Q: What does PBEsol ΔSCF on r2SCAN+rVV10 geometries give for a C atom (bonded to N and 3 C; one of 2 alike) of gaseous 1,4-di-tert-butyl-1,4-diazabutadiene (tBu-dad) (isolated molecule)?
A: The E_B(C 1s) (E_vac = 0, calibrated to one experimental line) is 291.40 eV and the C 1s BE shift from C with 4 bonded H neighbors in CH4 vapor is 0.56 eV.

Q: What does HSE06 on r2SCAN+rVV10 geometries give for Ce-alloyed polar Pca2₁ ZrO2 with Ce on 6.25% of cation sites (on a (111) polar-phase template at -3% epitaxial strain, in its own energetically favored orientation, one Zr30Ce2O64 quasirandom configuration) (remark: not checked against measurements)?
A: The HOMO energy relative to the polar Pca2_1 film, anion-aligned is 0.00 eV and the CBM position referenced to the CBM of the polar Pca21 film, using anion alignment is 0.00 eV.

Task: estimate the PBE0-D3(BJ)//ωB97X-D3(BJ) result for the gas-phase ion-pair formation e⁻ + Mo(NtBu)2Br2 → Mo(NtBu)2Br⁺ + Br⁻ + e⁻ (remark: not checked against measurements).
Answer: thermochemical threshold E_th(0 K) 7.55 eV

Q: What does r2SCAN+rVV10 give for wurtzite AlN with zirconium substituted on 6.25% of cation sites and a compensating cation-vacancy concentration of 2.08% of cation sites (cell relaxed to zero stress, single Al44Zr3N48 SQS, all units switched together via the layered hexagonal phase)?
A: The mean anion travel with respect to the cation sublattice is 1.118 angstrom and the mean effective charge of an anion over its switching displacement is -2.99 e.